First-principles data

When NbV3O10 (Pm) is calculated with rVV10 (remark: doubtful: the cell and its end members may not have kept one structure), the excess enthalpy over a mechanical mixture of Pmmn V2O5 and Pmmn Nb2O5 is 15.57 meV atom⁻¹.